Calculated properties

* Cd4Se3S [Pmn21]: r²SCAN+rVV10 enthalpy of formation -0.74 eV/atom
* zinc-blende CuCl [F-43m]: r²SCAN+rVV10 density ρ 4.36 g/cm³, decomposition energy ΔEd (compound minus competing phases) 54 meV per atom, cohesive energy 3.30 eV/atom; vs experiment: density = 4.14 g/cm³ (γ, zincblende), cohesive energy = 143 kcal/mol (four-coordinate structure)
* RbB6 [Pm-3m]: the RPA on the volume (on r²SCAN's orbitals) RPA equilibrium volume 11.03 Å³ per atom
* CaTh3N4(210) slab [Pm-3m]: r²SCAN+rVV10 surface energy γ 1.70 J m-2
* MgBeSe2 [I-42d]: AFQMC on cohesion (against r²SCAN) change in cohesive energy on going from DFT to auxiliary-field QMC 0.00 eV/atom
* Cu3NiCr8S16 [R3m]: DFT (r2SCAN) bulk modulus 94 GPa
* Sr3GeBr2 [C2/m]: DFT (r2SCAN) G-modulus 15 GPa, E-modulus 36 GPa
* tellurium tetrafluoride [P212121]: r²SCAN+rVV10 bulk modulus 20 GPa